Simulation summary

formula & case & functional & remark & bond length Mg-C [Å] & bond length Mg-Si (to the surface) [Å] & height above the adsorbate-free surface's top heavy atom [Å] \\
\hline
H:Si0.5Ge0.5(100)-(2×1) with both atoms of every dimer singly H-terminated & Mg atom (in C5H5Mg; bonded to 5 C, and to Si of the surface) of the adsorbed product of the step Si-H* + MgCp2 → Si-Mg(C5H5)* + CpH, coverage 0.82 per nm² & r2SCAN+rVV10 & one random arrangement of the alloy; the product may have lower forms & 2.30 & 2.55 & 2.4 \\